Relaxed structures from a DFT study of an O vacancy near the interface of Al2O3/SiO2 on Si(001)

They can include metastable forms and reference structures, such as a clean host or a free molecule. Learned potentials proposed many of the starting structures, and made any amorphous part.

A periodic cell (Al42H4O118Si118, charge +1, net moment 1 μB), relaxed in HSE06:
282
Lattice="10.8885 0 0 0 10.8885 0 -0.3053 0.1939 35.7492" pbc="T T T"
Si 7.131 7.116 0.067
Si 1.1 6.601 0.314
Si 6.685 1.165 0.405
Si 9.327 9.355 0.378
Si 4.402 9.961 0.444
Si 3.636 3.558 0.483
Si 9.879 4.335 0.472
Si 1.974 1.851 0.555
Si 5.522 8.183 1.494
Si 2.74 5.437 1.583
Si 8.202 5.548 1.566
Si 8.218 0.014 1.733
Si 5.475 2.727 1.691
Si 0.162 2.775 1.736
Si 0.038 8.209 1.669
Si 2.865 0.125 1.884
Si 4.151 6.83 2.894
Si 9.627 1.393 3.017
Si 6.862 4.16 2.952
Si 9.554 6.846 3.041
Si 6.838 9.509 3.027
Si 1.419 9.563 3.042
Si 1.446 4.161 3.115
Si 4.244 1.437 3.226
Si 8.237 2.78 4.332
Si 5.499 5.499 4.333
Si 2.808 8.173 4.34
Si 0.063 0.038 4.407
Si 0.027 5.487 4.419
Si 8.212 8.199 4.407
Si 2.813 2.806 4.473
Si 5.551 10.868 4.468
Si 6.92 1.4 5.743
Si 1.43 6.842 5.735
Si 6.848 6.836 5.747
Si 1.425 1.406 5.769
Si 9.57 4.106 5.768
Si 4.177 4.166 5.783
Si 4.141 9.526 5.772
Si 9.582 9.568 5.76
Si 8.245 0.045 7.133
Si 0.061 2.755 7.136
Si 5.538 2.756 7.091
Si 2.78 5.498 7.128
Si 8.21 5.482 7.112
Si 0.071 8.202 7.096
Si 5.504 8.18 7.141
Si 2.78 10.917 7.11
Si 4.163 1.398 8.448
Si 9.604 1.382 8.501
Si 1.427 4.13 8.502
Si 6.855 4.126 8.473
Si 4.124 6.845 8.507
Si 9.598 6.842 8.466
Si 1.427 9.548 8.468
Si 6.877 9.559 8.491
Si 2.83 2.767 9.831
Si 8.234 2.781 9.803
Si 5.47 5.462 9.843
Si 0.073 10.877 9.836
Si 5.473 10.899 9.829
Si 0.065 5.51 9.863
Si 2.764 8.205 9.865
Si 8.257 8.198 9.854
Si 1.482 1.345 11.125
Si 6.843 1.421 11.103
Si 9.578 4.132 11.184
Si 6.843 6.828 11.164
Si 4.12 9.539 11.241
Si 4.123 4.149 11.272
Si 1.416 6.874 11.275
Si 9.653 9.513 11.256
Si 8.228 0.082 12.405
Si 0.144 2.739 12.401
Si 5.535 2.747 12.536
Si 8.169 5.479 12.54
Si 5.49 8.144 12.568
Si 2.75 10.901 12.6
Si 2.746 5.524 12.675
Si 0.104 8.178 12.758
Si 9.63 1.434 13.694
Si 6.883 9.624 13.739
Si 4.133 1.417 13.863
Si 1.307 4.081 13.92
Si 6.885 4.074 13.949
Si 9.51 6.726 14.004
Si 4.18 6.835 14.095
Si 1.482 9.622 14.173
Si 8.682 3.055 15.076
Si 8.397 8.503 15.093
Si 5.423 10.819 15.098
Si 2.932 2.951 15.172
Si 10.35 4.853 15.194
Si 10.579 10.822 15.222
Si 5.27 5.101 15.327
Si 3.222 8.549 15.448
O 9.631 9.512 15.363
O 4.04 4.07 15.575
O 4.407 9.643 15.6
H 6.07 0.549 16.281
O 8.308 2.222 16.459
O 2.347 2.383 16.587
H 10.742 5.166 16.596
O 7.733 8.347 16.587
O 10.438 0.649 16.693
O 5.822 5.347 16.835
O 2.964 8.174 17.042
Si 9.19 1.33 17.502
O 7.878 6.249 18.069
Si 8.084 7.829 18.051
Si 2.584 2.386 18.176
O 8.318 0.278 18.348
Si 6.504 5.415 18.284
O 3.839 10.409 18.253
O 9.813 2.423 18.521
Si 3.276 8.903 18.453
O 4.152 2.011 18.551
O 9.574 8.062 18.637
O 1.632 1.298 18.888
O 2.309 3.834 18.871
O 6.938 4.022 18.979
O 7.083 8.647 19.159
O 1.853 9.02 19.247
Si 4.331 0.607 19.324
O 5.658 6.152 19.398
O 4.221 8.289 19.564
Al 7.604 10.367 19.693
O 5.836 0.242 19.904
Si 9.939 2.709 20.077
Al 5.743 7.712 20.076
O 0.09 3.904 20.296
Si 9.67 8.024 20.264
Si 1.703 4.028 20.364
Al 1.536 1.024 20.582
Si 7.065 3.801 20.575
O 9.166 9.551 20.631
O 3.488 0.709 20.758
O 10.539 1.324 20.831
O 8.532 3.09 20.762
Si 1.556 8.777 20.785
O 8.916 6.806 20.916
O 0.252 7.894 20.876
O 2.129 5.413 20.978
O 5.899 2.818 21.051
O 7.794 0.462 21.309
O 2.134 2.664 21.266
Al 6.238 1.186 21.426
O 1.386 10.273 21.508
O 7.146 5.044 21.645
Al 9.483 10.973 21.66
O 6.042 7.906 21.785
O 2.503 8.147 21.96
Al 3.541 1.919 22.247
Al 8.785 5.629 22.174
Al 2.824 6.381 22.197
O 4.443 5.82 22.529
O 5.142 1.154 22.802
O 9.842 4.534 22.928
Al 6.233 5.974 23.039
Al 2.334 9.907 23.082
Al 5.55 8.617 23.259
O 9.994 10.867 23.271
O 2.606 0.808 23.414
O 4.031 9.527 23.527
O 3.343 3.152 23.575
O 8.044 6.446 23.571
O 2.309 5.83 23.812
Al 3.994 4.762 23.945
O 5.86 4.557 24.08
O 6.371 9.985 24.11
Al 4.89 10.988 24.166
O 0.492 2.459 24.28
O 5.772 7.276 24.326
Al 10.106 3.739 24.399
Al 10.174 1.151 24.5
Al 2.196 2.177 24.541
O -0.166 7.536 24.506
O 1.66 9.429 24.664
Al 8.988 7.207 24.811
O 8.95 2.354 24.926
Al 1.017 6.282 24.869
O 8.813 8.942 25.074
Al -0.158 9.265 25.258
O -0.073 4.967 25.453
Al 7.293 9.619 25.564
O 4.082 4.711 25.73
Al 3.114 9.411 25.747
O -0.134 0.152 25.759
Al 5.917 4.253 25.806
O 4.16 10.942 25.777
O 5.763 2.316 26.008
Al 5.378 7.201 26.042
O 3.735 7.786 25.98
Al 7.613 2.124 26.224
O 7.67 0.229 26.341
O 2.647 2.144 26.26
O 7.594 3.926 26.394
O 8.841 6.751 26.547
O 1.468 6.564 26.565
O 6.27 5.852 26.742
O 6.207 8.676 26.676
Al 4.316 1.695 26.854
O -0.171 9.078 27.084
Al 0.269 5.349 27.229
Al 3.324 4.687 27.279
Al 7.957 5.388 27.321
O 2.491 9.217 27.421
Al 0.156 10.982 27.494
O 1.64 4.218 27.581
Al 2.627 7.441 27.564
O -0.068 2.063 27.698
O 9.634 4.524 27.842
Al 9.58 7.931 27.754
Al 1.652 2.403 27.885
O 8.092 1.898 27.973
O 4.172 3.304 28.024
O 3.896 6.198 27.998
Al 8.106 10.958 28.079
O 1.73 0.558 28.162
O 8.167 8.918 28.279
Al 9.455 2.855 28.412
O 4.332 0.699 28.478
O 10.553 6.621 28.537
Al 6.375 8.786 28.47
Al 3.003 10.353 28.623
O 9.764 10.874 28.764
O 4.583 9.062 28.992
O 6.65 10.713 29.034
O 8.046 5.755 29.352
O 2.315 7.231 29.447
O 6.014 7.176 29.465
O 2.247 2.704 29.688
Al 9.85 5.272 29.663
Al 4.114 6.729 29.722
Si 5.46 0.695 29.759
Al 4.023 3.252 29.791
O 9.353 3.516 30.043
O 0.79 4.801 30.224
O 5.34 2.197 30.276
Si 9.931 10.749 30.397
O 4.096 5.01 30.456
Si 7.098 6.491 30.479
O 2.849 9.968 30.452
Si 4.334 9.24 30.626
Al 1.201 6.592 30.702
O 9.75 9.181 30.714
O 0.549 0.176 30.779
Si 1.379 3.416 30.938
O 8.922 0.886 31.028
O 10.2 6.551 31.038
O 5.184 10.556 31.026
O 7.852 7.67 31.298
O 4.316 7.803 31.251
Al 9.427 2.502 31.483
Si 9.409 7.874 31.573
Al 1.501 9.932 31.554
O 6.569 5.62 31.739
O 0.261 2.672 31.758
O 1.168 8.213 31.796
O 2.733 3.546 31.912
Si 3.377 5.041 32.005
O 2.176 6.043 32.054
O 8.28 2.952 32.629
O 4.452 5.317 33.139
O 9.888 8.093 33.126
Si 6.039 5.574 33.303
Si 0.594 8.274 33.343
O 1.082 9.919 33.397
Si 7.766 3.176 34.089
O 6.62 4.312 34.081
O 6.321 6.826 34.306
O 1.199 7.521 34.596
O 1.46 1.276 34.797
O 7.107 1.885 34.799
H 3.663 3.977 34.812
O 3.165 9.931 34.823
Si 1.658 10.555 34.893
O 9.014 3.688 34.968
H 9.645 10.236 34.96
O 7.942 8.464 35.516
O -0.282 5.655 35.612
O 5.254 0.279 35.66

A periodic cell (Al42H4O118Si118), relaxed in HSE06:
282
Lattice="10.8885 0 0 0 10.8885 0 -0.3053 0.1939 35.7492" pbc="T T T"
Si 7.09 7.059 0.095
Si 1.061 6.52 0.296
Si 6.644 1.127 0.429
Si 9.243 9.354 0.405
Si 4.327 9.925 0.412
Si 1.999 1.753 0.506
Si 3.603 3.525 0.508
Si 9.827 4.242 0.529
Si 5.452 8.138 1.479
Si 2.689 5.388 1.609
Si 8.161 5.491 1.597
Si -0.002 8.175 1.628
Si 0.16 2.672 1.714
Si 5.438 2.692 1.712
Si 8.152 10.866 1.789
Si 2.858 0.087 1.893
Si 4.106 6.787 2.901
Si 9.599 1.349 3.031
Si 6.821 4.117 2.979
Si 9.529 6.818 3.029
Si 1.383 9.525 3.014
Si 6.764 9.459 3.039
Si 1.404 4.088 3.114
Si 4.207 1.392 3.242
Si 8.212 2.743 4.343
Si 5.457 5.465 4.345
Si 2.765 8.141 4.332
Si -0.008 5.442 4.407
Si 8.174 8.16 4.4
Si 0.036 10.876 4.406
Si 2.781 2.764 4.486
Si 5.51 10.829 4.488
Si 6.893 1.359 5.749
Si 1.397 6.801 5.727
Si 6.816 6.8 5.75
Si 1.391 1.362 5.772
Si 4.14 4.13 5.794
Si 9.538 4.076 5.773
Si 4.095 9.489 5.779
Si 9.549 9.526 5.758
Si 0.033 2.722 7.136
Si 5.512 2.721 7.093
Si 2.749 5.468 7.132
Si 8.179 5.451 7.117
Si 5.472 8.149 7.141
Si 0.04 8.162 7.092
Si 2.746 10.882 7.119
Si 8.222 10.898 7.136
Si 4.135 1.366 8.45
Si 9.578 1.352 8.503
Si 1.398 4.098 8.503
Si 6.826 4.093 8.476
Si 4.095 6.815 8.509
Si 9.569 6.81 8.47
Si 1.393 9.511 8.469
Si 6.849 9.528 8.491
Si 2.806 2.74 9.832
Si 8.211 2.754 9.805
Si 5.444 5.434 9.844
Si 0.049 10.848 9.838
Si 5.449 10.872 9.83
Si 0.04 5.481 9.865
Si 2.738 8.178 9.867
Si 8.231 8.17 9.855
Si 1.459 1.318 11.125
Si 6.819 1.395 11.103
Si 9.555 4.106 11.188
Si 6.819 6.801 11.165
Si 4.096 9.514 11.242
Si 4.099 4.123 11.274
Si 1.393 6.847 11.276
Si 9.628 9.487 11.256
Si 0.126 2.716 12.403
Si 8.209 10.949 12.403
Si 5.516 2.727 12.536
Si 8.149 5.458 12.543
Si 5.468 8.121 12.568
Si 2.732 10.882 12.6
Si 2.727 5.502 12.678
Si 0.083 8.157 12.758
Si 9.609 1.415 13.694
Si 6.864 9.602 13.734
Si 4.116 1.399 13.863
Si 1.29 4.061 13.922
Si 6.864 4.055 13.95
Si 9.49 6.709 14.007
Si 4.161 6.816 14.098
Si 1.463 9.603 14.17
Si 8.666 3.04 15.073
Si 8.381 8.492 15.091
Si 5.409 10.801 15.093
Si 2.922 2.938 15.172
Si 10.333 4.836 15.194
Si 10.565 10.809 15.219
Si 5.258 5.088 15.331
Si 3.205 8.535 15.446
O 9.616 9.5 15.364
O 4.03 4.055 15.588
O 4.391 9.627 15.6
H 6.064 0.525 16.274
O 8.299 2.217 16.465
O 2.34 2.369 16.589
H 10.722 5.146 16.598
O 7.718 8.355 16.589
O 10.431 0.64 16.691
O 5.818 5.345 16.837
O 2.947 8.174 17.045
Si 9.19 1.329 17.503
O 7.883 6.26 18.061
Si 8.084 7.841 18.05
Si 2.588 2.386 18.175
Si 6.511 5.423 18.28
O 3.85 10.409 18.255
O 8.318 0.282 18.354
Si 3.274 8.907 18.449
O 4.157 2.011 18.545
O 9.821 2.423 18.515
O 9.575 8.08 18.633
O 1.639 1.3 18.894
O 2.32 3.838 18.861
O 6.954 4.033 18.974
O 7.085 8.657 19.159
O 1.857 9.038 19.248
Si 4.337 0.611 19.325
O 5.672 6.16 19.4
O 4.22 8.279 19.55
Al 7.607 10.373 19.702
O 5.841 0.248 19.908
Si 9.951 2.717 20.071
Al 5.746 7.722 20.073
O 0.103 3.914 20.281
Si 9.677 8.038 20.26
Si 1.716 4.039 20.356
Al 1.547 1.034 20.59
Si 7.079 3.815 20.572
O 9.171 9.562 20.636
O 3.497 0.721 20.759
O 10.549 1.336 20.828
O 8.544 3.099 20.754
Si 1.565 8.788 20.788
O 8.925 6.814 20.902
O 0.259 7.908 20.872
O 5.911 2.832 21.04
O 2.145 5.425 20.966
O 7.801 0.477 21.309
O 2.146 2.679 21.258
Al 6.246 1.202 21.426
O 1.395 10.283 21.509
O 7.16 5.056 21.643
Al 9.489 10.99 21.663
O 6.058 7.945 21.771
O 2.52 8.155 21.948
Al 3.552 1.94 22.25
Al 8.799 5.646 22.171
Al 2.845 6.391 22.187
O 4.466 5.831 22.518
O 5.154 1.181 22.802
O 9.853 4.545 22.914
Al 6.251 5.986 23.048
Al 2.358 9.938 23.078
Al 5.575 8.643 23.255
O 10.003 10.902 23.27
O 2.603 0.839 23.398
O 4.06 9.564 23.491
O 3.356 3.178 23.565
O 8.062 6.469 23.561
O 2.329 5.851 23.801
Al 4.013 4.784 23.947
O 5.879 4.573 24.084
O 6.397 10.008 24.111
Al 4.921 11.009 24.168
O 0.507 2.491 24.27
O 5.784 7.294 24.314
Al 10.121 3.769 24.397
Al 10.189 1.184 24.504
Al 2.209 2.207 24.538
O -0.145 7.562 24.483
O 1.685 9.448 24.648
Al 9.009 7.234 24.803
O 8.968 2.388 24.93
Al 1.043 6.316 24.862
O 8.837 8.973 25.05
Al -0.136 9.294 25.246
O -0.055 5.004 25.435
Al 7.328 9.653 25.571
O -0.097 0.184 25.75
O 4.099 4.742 25.727
Al 3.128 9.436 25.749
Al 5.934 4.28 25.817
O 4.167 10.968 25.76
O 5.785 2.34 26.01
Al 5.4 7.232 26.038
O 3.76 7.819 25.972
O 2.669 2.189 26.246
Al 7.64 2.155 26.245
O 7.712 0.261 26.347
O 7.607 3.954 26.407
O 8.848 6.78 26.529
O 1.499 6.589 26.551
O 6.285 5.88 26.741
O 6.241 8.7 26.66
Al 4.33 1.732 26.853
O -0.146 9.094 27.052
Al 0.283 5.381 27.218
Al 3.331 4.726 27.273
Al 7.983 5.417 27.337
O 2.497 9.249 27.406
Al 0.187 11.015 27.491
O 1.65 4.25 27.572
Al 2.627 7.478 27.583
O -0.051 2.094 27.721
Al 9.6 7.961 27.735
O 9.66 4.549 27.83
Al 1.669 2.444 27.895
O 8.128 1.928 27.987
O 4.182 3.341 28.015
O 3.892 6.233 28.001
O 1.77 0.608 28.12
Al 8.148 10.985 28.098
O 8.192 8.939 28.264
Al 9.48 2.898 28.446
O 4.363 0.727 28.45
O 10.575 6.655 28.491
Al 6.407 8.799 28.462
Al 3.022 10.389 28.599
O 9.812 10.855 28.747
O 4.636 9.073 28.952
O 6.678 10.746 29.021
O 8.091 5.792 29.338
O 6.045 7.172 29.447
O 2.329 7.301 29.459
Si 5.484 0.727 29.74
O 2.264 2.765 29.697
Al 9.916 5.345 29.671
Al 4.139 6.765 29.722
Al 4.042 3.298 29.786
O 9.382 3.599 30.062
O 5.356 2.232 30.252
O 0.821 4.887 30.252
O 2.878 9.972 30.355
Si 9.993 10.782 30.397
O 4.113 5.046 30.451
Si 7.124 6.497 30.475
Si 4.354 9.272 30.585
O 0.607 0.188 30.749
Al 1.239 6.755 30.775
O 9.682 9.264 30.788
O 8.971 0.968 30.929
Si 1.389 3.489 30.945
O 10.275 6.681 31.001
O 5.2 10.589 30.998
O 4.367 7.841 31.224
O 7.874 7.657 31.303
Al 9.452 2.547 31.481
Si 9.418 7.932 31.62
O 6.593 5.604 31.723
Al 1.72 10.189 31.68
O 0.279 2.723 31.756
O 2.716 3.634 31.937
Si 3.39 5.111 32.004
O 2.252 6.179 32.05
O 1.184 8.469 32.019
O 8.295 2.891 32.654
O 4.474 5.331 33.137
O 9.825 8.027 33.181
Si 6.063 5.549 33.291
Si 0.507 8.338 33.533
O 6.61 4.262 34.05
Si 1.977 10.751 34.007
Si 7.74 3.113 34.1
O 0.626 9.797 34.211
O 6.347 6.78 34.314
O 1.156 7.271 34.547
O 1.62 1.281 34.734
O 7.049 1.837 34.808
H 3.661 3.979 34.848
O 3.157 9.911 34.788
O 8.962 3.609 35.016
H 9.414 10.307 34.987
O 7.876 8.427 35.585
O 5.224 0.234 35.699
O 10.543 5.566 35.693

A periodic cell (Al42H4O118Si118, charge +2), relaxed in HSE06:
282
Lattice="10.8885 0 0 0 10.8885 0 -0.3053 0.1939 35.7492" pbc="T T T"
O 5.534 0.117 0.013
Si 6.997 7.087 0.167
Si 1.02 6.572 0.424
Si 9.128 9.388 0.42
Si 6.637 1.232 0.481
Si 3.582 3.692 0.541
Si 9.722 4.364 0.494
Si 4.404 9.947 0.453
Si 1.895 2.031 0.585
Si 5.408 8.167 1.585
Si 5.388 2.783 1.718
Si 2.618 5.458 1.729
Si 8.082 5.549 1.653
Si 10.759 8.214 1.678
Si 8.095 0.031 1.833
Si 2.665 0.077 1.833
Si 0.003 2.787 1.752
Si 6.758 4.169 3.034
Si 4.031 6.848 2.994
Si 9.527 1.394 3.08
Si 9.434 6.862 3.093
Si 1.254 9.536 3.075
Si 6.712 9.518 3.096
Si 4.123 1.449 3.177
Si 1.295 4.146 3.171
Si 8.137 2.784 4.387
Si 5.393 5.508 4.4
Si 2.678 8.193 4.395
Si 10.844 0.038 4.459
Si 2.675 2.771 4.48
Si 10.79 5.496 4.469
Si 8.095 8.203 4.46
Si 5.392 10.874 4.482
Si 1.321 1.391 5.817
Si 6.791 1.401 5.759
Si 4.059 4.139 5.795
Si 9.46 4.113 5.82
Si 1.314 6.842 5.776
Si 6.744 6.84 5.804
Si 4.013 9.54 5.818
Si 9.472 9.565 5.801
Si 5.432 2.757 7.118
Si 2.674 5.486 7.146
Si -0.034 8.205 7.135
Si 8.126 0.046 7.152
Si -0.037 2.759 7.168
Si 8.109 5.488 7.161
Si 5.395 8.191 7.171
Si 2.676 10.921 7.165
Si 4.071 1.4 8.483
Si 9.501 1.381 8.515
Si 1.333 4.126 8.531
Si 6.753 4.124 8.501
Si 4.026 6.836 8.521
Si 9.505 6.843 8.504
Si 1.327 9.543 8.505
Si 6.779 9.558 8.519
Si 8.147 2.783 9.82
Si 2.745 2.771 9.858
Si -0.019 5.511 9.889
Si 5.378 5.466 9.863
Si 2.676 8.197 9.884
Si 8.168 8.202 9.88
Si -0.025 10.881 9.856
Si 5.387 10.902 9.855
Si 1.397 1.343 11.139
Si 6.767 1.419 11.12
Si 9.496 4.131 11.201
Si 6.762 6.824 11.182
Si 4.043 4.15 11.292
Si 1.34 6.866 11.294
Si 4.042 9.531 11.254
Si 9.57 9.512 11.276
Si 8.156 0.087 12.42
Si 0.072 2.747 12.413
Si 5.47 2.755 12.543
Si 8.094 5.478 12.557
Si 5.42 8.145 12.579
Si 2.676 10.898 12.603
Si 2.676 5.523 12.695
Si 0.032 8.176 12.765
Si 9.568 1.433 13.7
Si 6.818 9.623 13.748
Si 4.071 1.418 13.85
Si 1.241 4.082 13.936
Si 6.826 4.065 13.968
Si 9.446 6.725 14.01
Si 4.128 6.824 14.1
Si 1.423 9.607 14.171
Si 8.634 3.053 15.089
Si 8.344 8.508 15.09
Si 5.361 10.828 15.093
Si 2.883 2.95 15.162
Si 10.288 4.857 15.208
Si 10.538 10.819 15.207
Si 5.22 5.096 15.343
Si 3.174 8.537 15.433
O 9.569 9.526 15.361
O 3.982 4.073 15.579
O 4.335 9.654 15.577
H 6.007 0.556 16.277
O 8.287 2.223 16.48
O 2.329 2.35 16.574
H 10.678 5.177 16.609
O 7.699 8.34 16.59
O 10.437 0.657 16.673
O 5.776 5.329 16.854
O 2.957 8.144 17.027
Si 9.196 1.329 17.496
O 7.877 6.223 18.037
Si 8.092 7.801 18.034
Si 2.6 2.36 18.153
O 3.896 10.373 18.226
O 8.344 0.261 18.34
Si 6.508 5.389 18.279
Si 3.303 8.879 18.423
O 4.171 1.985 18.519
O 9.837 2.413 18.514
O 9.591 8.022 18.604
O 2.337 3.811 18.847
O 1.655 1.269 18.87
O 6.972 3.997 18.961
O 7.108 8.62 19.157
O 1.885 9.031 19.217
Si 4.37 0.583 19.289
O 5.697 6.114 19.429
O 4.235 8.24 19.533
Al 7.642 10.333 19.673
O 5.878 0.232 19.872
Si 9.979 2.694 20.068
Al 5.764 7.693 20.06
Si 9.718 7.989 20.228
O 0.132 3.887 20.292
Si 1.747 4.01 20.343
Al 1.57 1.004 20.559
Si 7.109 3.791 20.556
O 9.221 9.517 20.599
O 3.526 0.675 20.727
Si 1.595 8.758 20.747
O 10.579 1.309 20.823
O 8.572 3.075 20.759
O 0.308 7.852 20.83
O 8.974 6.776 20.9
O 5.94 2.812 21.043
O 2.191 5.393 20.953
O 2.184 2.643 21.24
O 7.843 0.427 21.286
Al 6.299 1.174 21.378
O 1.411 10.251 21.473
O 7.212 5.032 21.628
Al 9.534 10.935 21.628
O 6.076 7.914 21.764
O 2.56 8.146 21.929
Al 3.6 1.892 22.195
Al 8.863 5.595 22.153
Al 2.887 6.366 22.164
O 4.513 5.823 22.515
O 5.199 1.112 22.748
O 9.928 4.514 22.921
Al 6.313 5.952 23.01
Al 2.379 9.888 23.015
O 10.046 10.807 23.241
Al 5.61 8.586 23.256
O 2.665 0.779 23.363
O 3.424 3.118 23.537
O 8.132 6.406 23.563
O 4.071 9.488 23.593
O 2.369 5.78 23.771
Al 4.076 4.728 23.898
O 5.949 4.519 24.025
O 6.444 9.96 24.082
Al 4.985 10.985 24.129
O 0.56 2.411 24.242
O 5.887 7.247 24.31
Al 10.171 3.683 24.372
Al 10.248 1.098 24.453
Al 2.269 2.148 24.495
O -0.091 7.484 24.491
O 1.697 9.406 24.581
Al 1.071 6.207 24.821
Al 9.072 7.171 24.798
O 9.021 2.292 24.885
O 8.898 8.9 25.073
Al -0.072 9.227 25.231
O -0.005 4.891 25.455
Al 7.373 9.583 25.53
Al 3.233 9.383 25.552
Al 6.032 4.213 25.744
O 4.194 4.689 25.682
O -0.083 11.007 25.739
O 4.246 10.957 25.723
O 3.834 7.747 25.854
O 5.863 2.303 25.966
Al 5.47 7.148 26.024
Al 7.705 2.069 26.19
O 2.722 2.153 26.216
O 7.737 0.18 26.337
O 7.719 3.878 26.345
O 1.552 6.504 26.507
O 9.001 6.713 26.568
O 6.409 5.809 26.688
O 6.316 8.625 26.651
Al 4.396 1.692 26.78
O -0.067 9.049 27.079
Al 3.428 4.679 27.221
Al 0.364 5.294 27.211
O 2.577 9.218 27.212
Al 8.067 5.345 27.253
Al 2.761 7.447 27.381
Al 0.252 10.965 27.455
O 1.753 4.208 27.59
O 0.024 2.062 27.715
Al 9.698 7.908 27.761
O 8.183 1.847 27.943
Al 1.757 2.389 27.883
O 9.695 4.517 27.881
O 4.077 6.213 27.869
O 4.24 3.289 27.982
O 1.83 0.548 28.091
Al 8.195 10.914 28.077
O 8.291 8.918 28.283
O 4.427 0.692 28.379
Al 9.52 2.819 28.408
Al 6.475 8.798 28.436
Al 3.121 10.313 28.417
O -0.158 6.583 28.609
O 9.875 10.848 28.772
O 4.654 9.044 28.852
O 6.728 10.686 29.046
O 2.407 7.224 29.2
O 8.161 5.807 29.443
O 6.187 7.277 29.461
Al 4.22 6.731 29.599
Si 5.494 0.683 29.695
O 2.352 2.688 29.748
Al 4.113 3.263 29.743
Al 9.837 5.167 29.702
O 9.301 3.424 30.052
O 0.741 4.655 30.081
O 5.414 2.187 30.218
Al 1.17 6.425 30.173
O 2.785 9.796 30.154
O 4.125 5.023 30.37
Si 10.139 10.815 30.382
Si 7.277 6.681 30.52
Si 4.297 9.21 30.478
O 0.725 0.4 30.737
O 10.453 9.174 30.774
O 5.064 10.56 30.922
Si 1.392 3.382 30.951
O 10.388 6.552 31.039
O 9.019 0.752 31.096
O 4.362 7.782 31.105
O 8.18 7.875 31.204
Al 1.417 9.813 31.201
Al 9.415 2.435 31.521
O 2.145 6.316 31.635
Si 9.732 7.901 31.625
O 0.237 2.705 31.781
O 6.662 5.921 31.803
Si 3.289 5.258 31.865
O 2.608 3.786 31.98
O 8.237 2.835 32.65
O 1.689 8.961 32.609
O 4.355 5.564 33.005
O 10.138 8.177 33.159
Si 5.947 5.67 33.268
Si 0.725 8.536 33.811
O 6.418 4.262 33.853
Si 7.632 3.211 34.047
O 6.217 6.778 34.418
O 1.28 7.355 34.74
O 1.531 1.46 34.815
O 0.6 9.877 34.751
O 3.194 10.04 34.804
O 7.03 1.957 34.869
O 8.807 3.886 34.915
H 3.562 4.148 34.861
H 9.241 10.329 34.971
Si 1.823 10.81 35.203
O 7.768 8.454 35.603
O 10.515 5.643 35.714
